First-principles data

HfNiSi in F-43m / GW (G0W0 from PBE) / computed direct band gap: 1.850 eV